First-principles data

Compound	Symmetry	Functional	Remark	Result
AlOs3V2	P-3m1, No. 164	DFT-r2SCAN	-	volume 13 Å³ per atom
Al3RuSc2(10-10) surface	P6_3/mmc, No. 194	DFT-r2SCAN	on (10−10), next to Sc	barrier to splitting adsorbed CH4 in r2SCAN 0.91 eV; barrier to splitting gaseous CH4 in r2SCAN 0.707 eV; transition-state energy for splitting CH4 in r2SCAN 0.71 eV